First-principles data

Crystal, Space group, Case, Theory, Result
SnPb4S4Se (010), Cm, 6.3 Å slab, LDA, ionization potential 4.56 eV
ordered Ge0.75Si0.25, Pmm2, "phosphorus atom occupying a germanium lattice site (next to 4 Ge), 1 out of 24", HSE06, substitutional energy 0.66 eV
Ga6AlN3P4, R3m, "neutral Al-on-Ga antisite (site 2 of 6), 42-atom cell", HSE06, calculated gap between the highest occupied and lowest unoccupied levels 0.000 eV
Al7Ag2La3, R-3m, -, r²SCAN+rVV10, N(E) within ~0.4 eV of EF 0.376 states/eV per atom
CaSr5As4P2, Amm2, -, PBEsol, E_form -1.08 eV per atom
Ni2Co2Ru3Fe, Fmm2, -, BEEF-vdW, total magnetic moment per atom 0.62 μ_B/atom
Al4B3As7, Imm2, "Si substituting for B (site 2 of 2), 1 in 6", BEEF-vdW, calculated largest energy gap near the Fermi level 0.610 eV; calculated gap between the highest occupied and lowest unoccupied levels 0.000 eV
ZnAuZr2, Fmmm, -, PBEsol, volume 18.3 Å³ per atom